Computed values

compound; space group; case; experiment; method; remark; result
half-Heusler DyNiSb; -; -; -; HSE06; -; "ion-clamped dielectric constant 15.2; index of refraction 3.90; n_max − n_min 0.000; below-gap reflectance 0.350; electronic dipole polarizability 12.4 Å³ per formula unit"
MgMoN2; P63/mmc; -; -; r2SCAN; -; static relative permittivity 15
tetragonal YOCl; P4/nmm; -; -; r2SCAN; -; "hull distance 17 meV/atom; atomization energy per atom 6.18 eV/atom; calculated density 4.59 g cm⁻³"
Na2Ta2(P2O7)3; P63/m; -; -; r2SCAN; -; wavenumber of the highest-lying longitudinal polar phonon 1319 cm^-1
CoSb2O6; P42/mnm; -; -; r²SCAN+U; -; "per cent change in a-axis length for a unit-cell volume change of 1 per cent 0.40; percentage change in lattice constant c for a volume change of 1% 0.20"
intermetallic CaGa3Al; I4mm; Ca 2p3/2 core level; -; HSE06; -; Fermi-level-referenced binding energy (BE) 345.59 eV
barium titanium oxide BaTi2O5; Pnma; T/K = 300; BaTi2O5 (C2): thermal conductivity 0.0302 W/(cm K), or 3.02 W/(m K) (328.3 K); r2SCAN; -; "phononic part of the thermal conductivity 3.9 W/(m K); isotopically pure lattice thermal conductivity 3.9 W/(m K); κ_lat (grain size 100 nm) 2.9 W/(m K); thermal diffusivity due to phonons 1.7 mm²/s; isochoric heat capacity Cv 2.30 MJ/(m³ K); specific-heat-weighted anharmonic phonon linewidth in percent of frequency 2.5"
Mn5O8; C2/m; at 300 K; -; r²SCAN+U; -; "median phonon mean free path for heat conduction 51 nm; median heat-carrier speed 4.1 km/s; median heat-carrier lifetime 13 ps"
iron tantalum telluride FeTaTe3; P21/m; T/K = 300; -; r²SCAN+rVV10; -; "cubic anharmonic force as a percentage of the harmonic force at classical thermal displacements 18; 100 × τ_4ph⁻¹/τ_total⁻¹ for heat-carrying modes 4; 100 × κC/(κP + κC) 1"
barium gallium tin phosphide Ba2GaSnP; P21/m; -; -; r²SCAN+rVV10; may be too low, without LO-TO splitting; maximum phonon frequency 369 cm^-1
yttrium indium carbide Y3InC; Pm-3m; -; -; HSE06 + SOC; -; "electrical conductivity per relaxation time σ/τ of the undoped material at 300 K 13 ×10¹⁸ per Ω m s; electrical conductivity per relaxation time σ/τ of the undoped material at 600 K 15 ×10¹⁸ per Ω m s; electrical conductivity per relaxation time σ/τ of the undoped material at 900 K 18 ×10¹⁸ per Ω m s"
HgGeSe; P3m1; electrons; -; HSE06 + SOC; -; "thermoelectric power at 900 K and a carrier density of 1e+18 cm⁻³ -58 uV/K; thermoelectric power at 900 K and a carrier density of 1e+19 cm⁻³ -106 uV/K; thermoelectric power at 900 K and a carrier density of 1e+20 cm⁻³ -183 uV/K; thermoelectric power at 900 K and a carrier density of 1e+21 cm⁻³ -79 uV/K"
Ga4Sb3As; P-43m; -; GaAs0.25Sb0.75 (alloy): electronic permittivity 12.1 (film, 77 K, spectral thermal emittance); HSE06; -; "ion-clamped dielectric constant 13.3; index of refraction 3.65; n_max − n_min 0.000; below-gap reflectance 0.325; electronic dipole polarizability 41.3 Å³ per formula unit"
magnesium gallium sulfide MgGa2S4; I-4; -; -; r2SCAN; without LO-TO splitting; maximum zone-center phonon frequency (no LO-TO splitting) 368 cm^-1
BaMg2Ga2N4; Cm; -; -; r2SCAN; signs depend on the cell's orientation; "d12 coefficient for second-harmonic generation -8.39 pm/V; d13 coefficient for second-harmonic generation 7.60 pm/V; d11 coefficient for second-harmonic generation 6.09 pm/V; d33 coefficient for second-harmonic generation -5.94 pm/V; d31 coefficient for second-harmonic generation -2.27 pm/V; d32 coefficient for second-harmonic generation 1.75 pm/V"
zinc manganese indium sulfide ZnMnInS4; Imma; T/K = 300; -; r2SCAN; "metallic, and in good metals electrons carry most of the heat; the lattice part leaves out scattering by electrons, so may be too high"; "phononic part of the thermal conductivity 4.9 W/(m K); isotopically pure lattice thermal conductivity 4.9 W/(m K); κ_lat (grain size 100 nm) 2.6 W/(m K); thermal diffusivity due to phonons 2.6 mm²/s; isochoric heat capacity Cv 1.90 MJ/(m³ K); specific-heat-weighted anharmonic phonon linewidth in percent of frequency 2.8"